Comparing methods with experiment: density

### corkite (PbFe3(PO4)(SO4)(OH)6)
| source | value | notes |
|---|---|---|
| r2SCAN+U | 4.28 g/cm³ | calculated |
| expt. | 4.295 g/cm³ | corkite |

### Mn2Hg5 (P4/mbm)
| source | value | notes |
|---|---|---|
| DFT (r2SCAN) | 12.55 g/cm³ | calculated |
| expt. | 12.823 g/cm³ | specific gravity, pressed amalgam residue |
| expt. | 12.85 g/cm³ | Mn2Hg5 type |
| expt. | 13 g/cm³ | Mn2Hg5 type, X-ray density from lattice parameters |

### CrB-type NbB
| source | value | notes |
|---|---|---|
| DFT (r2SCAN) | 7.54 g/cm³ | calculated |
| DFT (PBEsol) | 7.674 g/cm³ | calculated |
| DFT (PBE) | 7.51 g/cm³ | calculated |
| r2SCAN+rVV10 | 7.58 g/cm³ | calculated |
| BEEF-vdW | 7.5 g/cm³ | calculated |
| expt. | 7.5 g/cm³ | - |
| expt. | 7570 kg/m³, or 7.57 g/cm³ | δ, CrB type |
| expt. | 7.6 g/cm³ | Bf, orthorhombic |

### Mn5Si3-type Y5Si3
| source | value | notes |
|---|---|---|
| revTPSS | 4.52 g/cm³ | calculated |
| r2SCAN+rVV10 | 4.47 g/cm³ | calculated |
| DFT (PBE) | 4.45 g/cm³ | calculated |
| DFT (r2SCAN) | 4.43 g/cm³ | calculated |
| expt. | 4.5 g/cm³ | D8_8 |

### cubic BaTiO3 (Pm-3m)
| source | value | notes |
|---|---|---|
| DFT (PBEsol) | 6.149 g/cm³ | calculated |
| DFT (PBE) | 5.929 g/cm³ | calculated |
| DFT (LDA) | 6.274 g/cm³ | calculated |
| hybrid DFT (HSE06) | 6.16 g/cm³ | calculated |
| DFT (r2SCAN) | 6.078 g/cm³ | calculated |
| expt. | 6 g/cm³ | cubic perovskite, approximate |

### InVTe2O8 (P21/c)
| source | value | notes |
|---|---|---|
| r2SCAN+rVV10 | 5.48 g/cm³ | calculated |
| r2SCAN+U+rVV10 | 5.48 g/cm³ | calculated |
| expt. | 5.391 g/cm³ | X-ray density |

### hydrodresserite (BaAl2(CO3)2(OH)4·3H2O)
| source | value | notes |
|---|---|---|
| r2SCAN+rVV10 | 2.93 g/cm³ | calculated |
| expt. | 2.8 g/cm³ | hydrodresserite, measured specific gravity |
| expt. | 2.81 g/cm³ | hydrodresserite, calculated from X-ray cell |

### Cu2CdSnTe4 (I-42m)
| source | value | notes |
|---|---|---|
| DFT (r2SCAN) | 5.96 g/cm³ | calculated |
| HSE06+D3 | 6.25 g/cm³ | calculated |
| hybrid DFT (HSE06) | 5.92 g/cm³ | calculated |
| DFT (PBE) | 5.779 g/cm³ | calculated |
| DFT (PBEsol) | 6.111 g/cm³ | calculated |
| expt. | 6.1318 g/cm³ | tetragonal, calculated from lattice parameters, X-ray diffraction |
| expt. | 6.127 g/cm³ | stannite, 300 K, X-ray |

### GeAsSe (Pnna)
| source | value | notes |
|---|---|---|
| r2SCAN+rVV10 | 4.88 g/cm³ | calculated |
| r2SCAN+D4 | 4.83 g/cm³ | calculated |
| r2SCAN+D3(BJ) | 4.883 g/cm³ | calculated |
| HSE06+D3 | 5.22 g/cm³ | calculated |
| DFT (r2SCAN) | 4.64 g/cm³ | calculated |
| expt. | 5.03 g/cm³ | X-ray density, X-ray diffraction |

### Cs2Mg(SO4)2·6H2O (P21/c)
| source | value | notes |
|---|---|---|
| DFT (r2SCAN) | 2.7 g/cm³ | calculated |
| r2SCAN+U+rVV10 | 2.79 g/cm³ | calculated |
| expt. | 2.67 g/cm³ | monoclinic Tutton's salt, single crystal |

### Li2SrGeS4 (I-42m)
| source | value | notes |
|---|---|---|
| DFT (r2SCAN) | 2.98 g/cm³ | calculated |
| hybrid DFT (HSE06) | 2.99 g/cm³ | calculated |
| DFT (PBE) | 2.94 g/cm³ | calculated |
| DFT (PBEsol) | 3.075 g/cm³ | calculated |
| DFT (LDA) | 3.186 g/cm³ | calculated |
| expt. | 3.027 g/cm³ | tetragonal, X-ray density |

### K2Pd(NO3)4 (P21/c)
| source | value | notes |
|---|---|---|
| DFT (r2SCAN) | 2.57 g/cm³ | calculated |
| expt. | 2.48 g/cm³ | single crystal |
| expt. | 2.479 g/cm³ | single crystal, X-ray density from cell, X-ray diffraction |